DFT results

Mg2Cd3S5 [Imm2] by DFT-LDA → V/N 23.4 Å³/atom